Formula  System  Theory  Remark  Result
rutile (TiO2)  Cr_Ti center, charge +2, atom: O with 1 Cr at 1.69 Å and 2 Ti at 2.16 to 2.22 Å, 1.7 Å from the defect  HSE06 ΔSCF on r2SCAN geometries  such values missed their lab check  core-level O 1s binding-energy shift (relative to the perfect crystal) 0.95 eV
cubic Y2O3  Bi_Y center, charge +2, on the Y site with 6 O at 2.28 Å, atom: O with 1 Bi at 2.14 Å and 3 Y at 2.32 to 2.42 Å, 2.1 Å from the defect  PBEsol ΔSCF on r2SCAN geometries  such values missed their lab check  core-level O 1s binding-energy shift (relative to the perfect crystal) 1.08 eV
SiO2 on Si0.5Ge0.5(001) strained to Si  O atom (bonded to 2 Si at 1.61 to 1.67 Å with an angle of 131°; 3.1 Å from the defect's centre; 1.5 Å into the amorphous SiO2 from the interface) at a Si dangling bond (backed by two Si and one Ge, a centre of the Pb family) (charge -1; 0.7 Å into the Si0.5Ge0.5 from the interface) in a stack  r2SCAN ΔSCF on HSE06 geometries  atoms' shifts narrowly missed their lab check; one small model of the interface; the alloy is an ordered stand-in  core-level O 1s binding-energy shift (relative to the same atom without the defect) -0.65 eV
Al2O3/Al0.25Ga0.75N(0001) stack  O atom (bonded to 3 Al at 1.75 to 1.89 Å; 1.9 Å from the defect's centre; 3.0 Å into the amorphous Al2O3 from the interface at the Ga face (0001) of Al0.25Ga0.75N) at an O vacancy (charge +2; 2.7 Å into the amorphous Al2O3 from the interface at the Ga face (0001) of Al0.25Ga0.75N) in a stack  r2SCAN ΔSCF on HSE06 geometries  atoms' shifts narrowly missed their lab check; one small model of the interface; the glass has partly ordered  core-level O 1s binding-energy shift (relative to the mean line inside the amorphous Al2O3 without the defect) 1.24 eV
pristine β-Si3N4(0001)  O atom (in C3H7O; bonded to C, and to Si of the surface) of reacted iPrOH (split into C3H7O (on Si) and H (on N)), coverage = 0.67/nm2  r2SCAN ΔSCF on r2SCAN+rVV10 geometries  not checked against measurements; the surface is metastable, as it has a lower form; other products may be lower  core-level O 1s binding-energy shift (relative to O bonded to H and C in gaseous iPrOH) -1.52 eV; initial-state part of the O 1s shift (relative to O bonded to H and C in gaseous iPrOH) 0.45 eV; final-state (screening) part of the O 1s shift (relative to O bonded to H and C in gaseous iPrOH) -1.97 eV
Al2O3 on GaN(0001)  O atom (bonded to 3 Al at 1.84 to 1.95 Å; 2.7 Å from the defect's centre; 3.2 Å into the amorphous Al2O3 from the interface at the Ga face (0001) of GaN) at an O vacancy (charge +2; 1.1 Å into the amorphous Al2O3 from the interface at the Ga face (0001) of GaN) in a stack  PBEsol ΔSCF on HSE06 geometries  atoms' shifts narrowly missed their lab check; one small model of the interface; the glass has partly ordered; includes a wider rearrangement of the stack  core-level O 1s binding-energy shift (relative to the same atom without the defect) 0.68 eV; initial-state part of the O 1s shift (relative to the same atom without the defect) 0.71 eV; final-state (screening) part of the O 1s shift (relative to the same atom without the defect) -0.03 eV
a-Hf0.5Zr0.5O2 on a-SiO2  O atom (bonded to 1 Si at 1.64 Å, 1 Hf at 2.21 Å and 1 Zr at 2.21 Å; 4.5 Å from the defect's centre; 0.9 Å into the amorphous Hf0.5Zr0.5O2 from the interface) at an O vacancy (charge 0; 3.1 Å into the amorphous SiO2 from the interface) in a stack  r2SCAN ΔSCF on HSE06 geometries  atoms' shifts narrowly missed their lab check; one small model of the interface  core-level O 1s binding-energy shift (relative to the mean line inside the amorphous Hf0.5Zr0.5O2 without the defect) 0.92 eV
amorphous 5:1:6 indium-gallium-zinc oxide  O atom (neighbours Zn at 1.90 Å (which has 3 O), Zn at 1.90 Å (4 O), In at 2.06 Å (6 O); 3.2 Å from the defect) at an O vacancy with one H 3.2 Å away (charge -1; as H on metal; the missing O was bonded to 1 In, 1 Ga and 1 Zn; the metals nearest to the vacant site are In at 1.7 Å, In at 2.0 Å, In at 2.3 Å, Zn at 2.3 Å and Zn at 3.7 Å)  HSE06 ΔSCF on r2SCAN geometries  not checked against measurements; a learned potential made the glass; the structure isn't a minimum in HSE06; metals trap two of the electrons, and in HSE06 such forms are almost never as stable as charge +1; without the cell's charged background, about 0.2 eV higher per unit of positive charge  core-level O 1s binding-energy shift (relative to its element's mean in the defect-free film) -0.39 eV
La2O3(0001) (hexagonal, hydroxylated, 10.0 OH/nm²)  surface O atom (bonded to H and 2 La, and to Al of the adsorbate; donating an H bond to O; 0.2 Å above the adsorbate-free surface's top heavy atom) beside the adsorbed product of the step O-H* + AlEt3 → O-AlEt2* + C2H6, coverage = 0.83/nm2  HSE06 ΔSCF on r2SCAN+rVV10 geometries  its lab check passed, but had no case like this; one of several forms of this termination; the surface is metastable, as it has a lower form; the substrate's O line converged slowly; the product may have lower forms; a little less sure, as it converged slowly  core-level O 1s binding-energy shift (relative to the substrate's own line) 3.02 eV
non-crystalline In-Ga oxide of metal composition In:Ga = 1:2  O atom (neighbours Ga at 1.80 Å (which has 4 O), Ga at 1.85 Å (4 O), In at 2.22 Å (6 O); 3.24 Å from the defect) at an O vacancy holding one H (charge +1; as H on metal; the missing O was bonded to 3 Ga; nearest metals Ga at 1.9 Å, Ga at 1.9 Å, Ga at 2.6 Å, In at 3.2 Å and Ga at 3.3 Å)  LAK ΔSCF on r2SCAN geometries  not checked against measurements; a learned potential made the glass; without the cell's charged background, about 0.2 eV higher per unit of positive charge  core-level O 1s binding-energy shift (relative to its element's mean in the defect-free film) 0.36 eV
amorphous HfO2 on amorphous Al2O3  O atom (bonded to 3 Hf at 2.04 to 2.26 Å; 4.1 Å from the defect's centre; 4.2 Å into the amorphous HfO2 from the interface) at an O vacancy (charge +2; 0.5 Å into the amorphous HfO2 from the interface) in a stack  PBEsol ΔSCF on HSE06 geometries  atoms' shifts narrowly missed their lab check; one small model of the interface; includes a wider rearrangement of the stack; atoms move off their sites  core-level O 1s binding-energy shift (relative to the mean line inside the amorphous HfO2 without the defect) 0.57 eV; initial-state part of the O 1s shift (relative to the mean line inside the amorphous HfO2 without the defect) 0.60 eV; final-state (screening) part of the O 1s shift (relative to the mean line inside the amorphous HfO2 without the defect) -0.03 eV
amorphous La2O3 on amorphous HfO2  O atom (bonded to 4 La at 2.25 to 3.15 Å; 6.3 Å from the defect's centre; 4.9 Å into the amorphous La2O3 from the other interface) at an O vacancy (charge +2; 3.5 Å into the amorphous La2O3 from the interface) in a stack  PBEsol ΔSCF on HSE06 geometries  atoms' shifts narrowly missed their lab check; one small model of the interface; includes a wider rearrangement of the stack  core-level O 1s binding-energy shift (relative to the same atom without the defect) 0.15 eV; initial-state part of the O 1s shift (relative to the same atom without the defect) 0.15 eV; final-state (screening) part of the O 1s shift (relative to the same atom without the defect) 0.00 eV